Within DD-RSH-CAM, Pb_{C} in 4H-SiC [No. 186] (lattice site of multiplicity 2 and Wyckoff letter b, bonded to 4 Si, bond lengths averaging 1.88 Å) is found to have a ZPL position for electron capture by a center of charge +1 of 2.09 eV, a relaxation energy for electron capture in charge state +1 of 0.36 eV, a mean phonon energy of the q → q − 1 electron-capture transition with q = +1 of 82 meV, a lower limit of the Huang-Rhys parameter for electron capture at q = +1 of 4.5, a classical electron capture barrier ΔE_b (initial charge +1) of 2.05 eV and a luminescence peak if a centre of charge +1 captures an electron radiatively of 1.73 eV.
Within r2SCAN+rVV10, aniline adsorbed on aminated monoclinic HfO2(001) with 3.8 × 10¹⁴ cm⁻² bridging NH2 and 3.8 × 10¹⁴ cm⁻² bridging OH (cell footprint 1.06 nm²) (remark: the slab has a lower form) is found to have a closest approach of the molecule's N to any surface Hf atom of 2.55 Å, a closest approach of the molecule's H to any surface O atom of 2.04 Å and an adsorbate net charge from Bader analysis of 0.04 e.
Within r2SCAN+rVV10, cation–anion co-doped tetragonal HfO2 (P42/nmc) with Nb on 3.12% of cation sites and N on 1.56% of anion sites (zero pressure, one Hf31NbO63N SQS) (remark: this method missed its lab check) is found to have a ΔE relative to the polar Pca2_1 phase of 75.4 meV per formula unit.
Cu_{i} in rutile SnO2 (minimum-energy geometry along the jump path) was studied in HSE06 hybrid DFT (remark: not checked against measurements), where its V_rel (q = +2, E_F = VBM) equals 8.9 Å³ and its relaxation volume in charge state +2 with the Fermi level at the conduction band minimum equals 26.5 Å³.